Calculated properties

Formula	Symmetry	Functional	Bulk modulus [GPa]
LaCrGe2	Cmcm	PET-OMat-S (machine-learned potential)	77
ScBAs2	Cm	MACE-MPA-0 (machine-learned potential)	63
NbMoRuCo	Pmmm	MACE-MPA-0 (machine-learned potential)	225
Ru2Ni	P-3m1	PBE	257